Calculated properties

SCAN+rVV10 gives orthorhombic In2Al3Sb5(100) (Imm2) (film 8.9 angstroms in thickness) (remark: doubtful: it includes the strain energy of another functional's geometry) an E_surf of 0.6 J m-2.

DFT (PBEsol) predicts that hexagonal barium bromide(10-10) (P-62m) (film 7.3 angstroms in thickness) has an E_surf of 0.2 J m-2.

DFT (PBEsol) gives the (100) surface of PtSbAs (P21/c) (12.5 Å film) an E_surf of 0.9 J m-2.

DFT (PBEsol) predicts that rhombohedral Fe3SnGe(10-11) (R-3m) (film 17.0 angstroms in thickness) has an E_surf of 1.5 J m-2.